{"compound": "F occupying the oxygen site in a-InGaZnO4 cooled from the melt at 270 K/ps", "system": "Fermi level at Ec, reference states 1/2 F2 and 1/2 O2, first shell of the O site before defect formation: Ga 1.84 Å, Zn 2.05 Å, In 2.14 Å, Zn 2.18 Å", "method": "HISS", "remark": "a learned potential made the glass; not checked against measurements; one site in one model", "formation energy (charge +1) [eV]": 0.00, "formation energy (charge -1) [eV]": 1.10}